* molybdenum (Im-3m), randomly placed Br atoms on Mo sites, concentration of 6.0 per 100 host sites, no thermal vibrations, isotropic average: r2SCAN + Kubo-Greenwood on PBEsol geometries residual electrical resistivity 51.9 micro-ohm cm, specific residual resistivity of the defects ρ0/c 8.7 μΩ cm per % of sites
* Ti(NMe2)4 adsorbed on fluorinated bixbyite Y2O3(111), with 3.1 bridging F per nm², not dissociated, surface concentration 0.52E14 cm-2: HSE06-D3//r2SCAN+rVV10 (remark: not checked against measurements) binding energy to the surface (negative if bound) -2.21 eV
* clean (100) face of germanium with p(2×2)-ordered buckled dimers, band of the Mo-O stretch of O bonded to Ge and Mo (one mode per cell) at the reacting site after the step MoO2Cl* → MoO2* + Cl* (earlier: MoO2Cl2 dissociates at its bond to Cl), lateral cell size 1.3 nm²: r2SCAN+rVV10 (remark: not checked against measurements; the product may have lower forms) out-of-plane IR intensity per cell 1.5 km/mol
* amorphous gallium-zinc oxide (5:1 Ga:Zn), O atom (of a hydroxyl; neighbours Ga at 1.91 Å (which has 5 O), Ga at 1.95 Å (3 O); H at 1.007 Å; 1.01 Å from the defect) at interstitial H (charge -1; as a hydroxyl; nearest metals Ga at 2.4 Å, Ga at 2.5 Å, Ga at 2.6 Å, Ga at 2.6 Å and Ga at 2.9 Å): LAK on r2SCAN geometries (remark: such values missed their lab check; a learned potential made the glass; metals trap two of the electrons; includes a lasting rearrangement of the glass) ¹⁷O quadrupolar coupling constant C_Q 6.69 MHz, ηQ 0.35
* subsurface interstitial O under the Si-terminated MnP-type RhSi(011) surface, axes b < a < c, the most weakly bound atom of an adsorbed layer of 10.1 O atoms/nm² (8 per cell), with the others left on the surface, most stable site 2.15 to 4.3 Å deep: rev-vdW-DF2 (remark: the layer reconstructs the surface, and other reconstructions may be lower; a whole plane shifted sideways, so it may depend on the slab's size) maximal host-lattice displacement u_max produced jointly by all O atoms in the cell 2.12 angstrom, substrate deformation energy per supercell caused by all its O atoms 9.94 eV
* gas-phase ion-pair formation e⁻ + HfCl4(NCMe) → HfCl3(NCMe)⁺ + Cl⁻ + e⁻, NCMe: acetonitrile: CCSD(T)//ωB97X-D3(BJ) (remark: not checked against measurements) thermodynamic energy threshold E_thr at 0 K 7.09 eV
* gaseous SF5, name: sulfur pentafluoride: binary-encounter-Bethe (BEB) theory on G0W0 levels//ωB97X-D3(BJ) (remark: not checked against measurements) 12 eV total electron ionisation (EI) cross-section 0.00654 Å², 15 eV total electron ionisation (EI) cross-section 0.0861 Å², 20 eV total electron ionisation (EI) cross-section 0.848 Å², 30 eV total electron ionisation (EI) cross-section 3.31 Å², 50 eV total electron ionisation (EI) cross-section 6.27 Å², 70 eV total electron ionisation (EI) cross-section 7.63 Å²
* ZrSiO4 (amorphous), reaction Si-O + NH3 → Si-NH2 + H-O of one molecule with one Si-O bond, at one 1.67 Å bond picked for a low transition state, with the attacked Si bonded to 4 O, and the leaving O to 1 Si and 2 Zr at angles of 98° and 105° to the bond, with the molecule beside it, before it reacts: r2SCAN+rVV10 (remark: a learned potential made the glass; other bonds change too) Si–O distance (attacked atom to leaving atom) 1.67 angstrom, Si(attacked)–N(molecule) distance 3.35 angstrom, N(molecule)–H(transferred) distance 1.03 angstrom, d(O_leaving–H_transferred) 2.87 angstrom